DFT results

We ran r2SCAN on a (011) slab of Zr3AlN (Cmcm, #63) and found that its work function is 3.63 eV.
When a (214) slab of Ba3LaAu4 (P4/mmm, #123) is calculated with r2SCAN, the work function is 2.44 eV.
When the (110) surface of Ti2ON (P4/mmm) is calculated with r2SCAN, the work function is 2.49 eV.
When the (110) surface of Er3TlN (Pm-3m) is calculated with r2SCAN, the work function is 2.87 eV.
We ran r2SCAN on a (20-1) slab of Co5Ir2 (C2/m, #12) and found that its work function is 4.41 eV.
When a (0001) slab of Ca5CuPb3 (P63/mcm, #193) is calculated with PBEsol, the work function is 2.97 eV.
We ran r2SCAN on a (001) slab of Sc5SiTe5 (C2/m, #12) and found that its work function is 4.53 eV.
When a (001) slab of Sr3Pt4Cd7 (C2/m, #12) is calculated with r2SCAN, the work function is 3.61 eV.
We ran r2SCAN on a (110) slab of tau-manganese aluminum (P4/mmm, #123) and found that its work function is 4.56 eV.
When a (110) slab of FeAu4 (I4/m, #87) is calculated with r2SCAN, the work function is 4.91 eV.
When a (221) slab of A15 triniobium aluminide (Pm-3n, #223) is calculated with r2SCAN, the work function is 3.91 eV.
We ran PBEsol on a (10-1) slab of Zr5N6 (C2/m, #12) and found that its work function is 2.86 eV.
We ran r2SCAN on a (151) slab of Ni5Si (Cmmm, #65) and found that its work function is 4.81 eV.
We ran r2SCAN on a (110) slab of VZn (P4/mmm, #123) and found that its work function is 3.68 eV.
When a (010) slab of CaAsP2 (P-1, #2) is calculated with r2SCAN, the work function is 3.19 eV.
When a (01-11) slab of ScNi2In2 (P-3m1, #164) (NM calculation) is calculated with r2SCAN+rVV10, the work function is 4.20 eV.
When a (041) slab of Hf2NbAl (Cmcm, #63) is calculated with r2SCAN, the work function is 3.88 eV.
When the (102) surface of LaIrPO (P4/nmm) is calculated with r2SCAN, the work function is 3.59 eV.
We ran r2SCAN on a (21-30) slab of Hf5NiSb3 (P63/mcm, #193) (NM calculation) and found that its work function is 4.08 eV.
When a (01-11) slab of Ni2ZnSi2 (P-3m1, #164) (NM calculation) is calculated with r2SCAN, the work function is 4.62 eV.
We ran r2SCAN on a (100) slab of RhGeS (P21/c, #14) and found that its work function is 5.18 eV.
We ran r2SCAN on a (11-23) slab of Cs8NaAu6 (R-3, #148) and found that its work function is 1.53 eV.
We ran r2SCAN+rVV10 on a (013) slab of Sc2Si (Pnma, #62) and found that its work function is 3.59 eV.
We ran r2SCAN on a (011) slab of MnOs (Pmma, #51) and found that its work function is 4.59 eV.
We ran r2SCAN+rVV10 on the (100) surface of In3GaBi4 (P-43m) and found that its work function is 4.24 eV.
When a (061) slab of Y2Ni2In (Cmmm, #65) (NM calculation) is calculated with r2SCAN, the work function is 3.47 eV.
When a (301) slab of Ca3Au2Bi (Pnma, #62) is calculated with r2SCAN+rVV10, the work function is 3.04 eV.
When a (10-14) slab of Ho3N2Se (P63/mmc, #194) is calculated with r2SCAN, the work function is 3.22 eV.
We ran PBEsol on a (010) slab of Sc3Zn2Al (Cmmm, #65) and found that its work function is 3.73 eV.
We ran r2SCAN on a (10-14) slab of Sc2BiTe (R-3m, #166) and found that its work function is 3.50 eV.
When the (110) surface of Sc4Pd2In5 (Pbam) is calculated with r2SCAN, the work function is 4.07 eV.
When a (131) slab of SrCu4Si2 (Cmmm, #65) is calculated with r2SCAN, the work function is 3.97 eV.